First-principles data

DFT-r2SCAN run on Hf3N [P6322], neutral N vacancy, 24-atom cell finished: DOS within ~0.4 eV of E_F = 0.543 states/eV per atom
MS-PBEl run on D88 Zr5Si3 finished: DOS within ~0.4 eV of E_F = 0.493 states/eV per atom
vdW-DF2 run on CaMgZn2Al2 [P-3m1], Hg substituting for Zn, 1 in 12 finished: DOS within ~0.4 eV of E_F = 0.385 states/eV per atom
HSE12s run on TaW6Al [P4/mmm] finished: DOS within ~0.4 eV of E_F = 0.568 states/eV per atom